Calculated properties

Within HSE06, monoclinic ordered In0.25Al0.25Ga0.5As0.5Sb0.5 (space group Cm) is found to have a volume of 27.2 Å^3/atom. Within r²SCAN, tetragonal Hf5Ru4Co (space group P4/mmm) is found to have a volume of 16.6 Å^3/atom.